Nb2W (I4/mmm) by isotropic Eliashberg theory in PBEsol → isotropic Eliashberg Tc 1.9 K